- scandium indium tungsten nitride ScInW2N6 (space group Pm, #6): HSEsol (remark: doubtful: it includes the strain energy of another functional's geometry) ScWN3–InWN3 mixing energy (P21/m endmembers as reference) 17.49 meV/atom